formula; space group; system; method; remark; binding energy Eb (positive values indicate an attractive interaction) [eV]
Ru (elemental ruthenium); P63/mmc; pair of substitutional tungsten (replacing ruthenium) and interstitial hydrogen atoms, 4.51 Å pair in a 96-site cell, 1 host atom common to both first shells, H–Ru coordination number 6; RPBE on rescaled r2SCAN geometries; not checked against measurements; 0.010